r2SCAN+rVV10 run on H-covered Si(001)-2×1, strained by −3.0% in its plane, reaction Si3H8(g) + H* → SiH3* + Si2H6(g) (exchange with a surface group; the molecule's Si atom gives one of its own H atoms to the leaving group, and takes the surface's) at a surface Si atom, 2.22 nm² cell (remark: not checked against measurements) finished: ΔE_ads before reaction (negative if bound) = -0.38 eV, energy of the separated products relative to the separated reactants = -0.22 eV, E_rxn with the gaseous product still adsorbed, relative to the separated reactants = -0.50 eV, desorption energy of the volatile product = 0.28 eV
HSE06-D3(BJ)//r2SCAN+rVV10 run on α-cristobalite SiO2(101) with 4.9 single silanols per nm², etch step (*O)2SiF2 + FNO(g) → (*O)SiF3 + *ONO (FNO breaking the Si-O back bond; once the site has reacted with 1 HF), 1.63 nm² cell (remark: not checked against measurements) finished: energy of adsorption before reaction (negative = favourable) = -0.41 eV, E(product) − E(separated reactants) = -0.05 eV, ΔEr for the best of the sites examined (separated reactants to product) = -0.22 eV